compound	case	method	remark	result
bare AlN(10-10)	reaction N2H4 → NHNH2* + H* (dissociative adsorption), 0.93 nm² cell	r²SCAN+rVV10	not checked against measurements	pre-reaction adsorption energy, negative when bound -2.67 eV; energy of reaction, from isolated reactants to product -3.31 eV; E$_{rxn}$ at the most stable site found (product vs. separated reactants) -3.69 eV
hydroxylated (010) surface of β-Ga$_2$O$_3$ with terminal and bridging OH densities of 5.8 and 5.8 nm⁻², respectively	reaction OH* + MeOH → OMe* + H2O (surface group's replacement), 1.37 nm² simulation cell	ωB97M-V//r²SCAN+rVV10	not checked against measurements	pre-reaction adsorption energy, negative when bound -1.03 eV; reaction energy after desorption of the gaseous product, relative to the separated reactants -0.03 eV; ΔE$_{rxn}$ from the separated reactants to the adsorbed products, prior to desorption -0.60 eV; desorption energy of the gaseous product 0.57 eV